Calculated properties

thermal ALD of ZrAl3 on Al-terminated D023-ZrAl3(110) from Zr(N(CH3)2)4, then Al(CH3)3, then H2 (doses: 10 Pa for 2 s then 100 Pa for 10 s then 100 Pa for 10 s, with 5 s purges) was studied in a mean-field microkinetic model on optB88-vdW//rev-vdW-DF2 (worse than guessing on published processes) (remark: this model missed its lab check; growth from the precursor alone may be false; the model has no sink for the precursor's carbon, so any that stays limits growth; saturation is unsure, as dense layers rebuild the surface; no growth of ZrAl3, with solid C favoured; that may be false, as this functional puts deposition too far uphill; the precursor alone deposits more if its residues can form a compound), where its net Al loading per cycle at T = 300 °C equals 0.00 atoms/nm² and its net Zr loading per cycle at T = 300 °C equals 0.00 atoms/nm².